(Ca, Zr) co-substituted perovskite SrTiO3 (4 Ca on Sr sites and 4 Zr on Ti sites per 8 formula units), single quasirandom configuration, fully relaxed at zero pressure; PBEsol (remark: not checked against measurements; the perovskite cell's tilts and polarity may come from its cation order); energy with respect to 0.5 SrTiO3 + 0.5 CaZrO3 in their perovskite phases: 140.4 meV per formula unit